Calculated properties

Q: What does DFT (LDA) give for RbKSn2O3 [R-3m]?
A: The electron effective mass is 0.22 electron masses.

Q: What does SevenNet-0 (machine-learned potential) give for As_Si in Cu₂LaSi₂ [I4/mmm] (1-in-10 replacement)?
A: The substitution energy is -0.36 eV.

Q: What does DFT-r2SCAN give for LaGd3O6 [Pm]?
A: The largest spin moment on one atom is 6.848 μB.

Q: What does DFT-PBE give for half-Heusler PtTiGe(110) (d_slab = 10.6 Å)?
A: The mean distance to the nearest neighbour is 2.541 Å, the distance between the film's outermost nuclei is 8.592 Å and the shortest distance between two atoms is 2.503 Å.

Q: What does DFT-r2SCAN give for Sn₂Li₅(0001) [R-3m] (d_slab = 6.6 Å)?
A: The work function is 2.83 eV.

Task: estimate the MACE-MPA-0 (machine-learned potential) result for MgZnGe2O6 [R3].
Answer: bulk modulus 159 GPa

Task: estimate the MACE-MPA-0 (machine-learned potential) result for CoAgCu2 [Pmm2].
Answer: formation energy 0.27 eV per atom

Task: estimate the DFT-r2SCAN result for neutral V_H in AcH₂ (actinium dihydride) [Fm-3m] (48-site supercell).
Answer: mean outward shift of the defect site's first shell of neighbours 0.033 Å and largest shift of a host atom 0.033 Å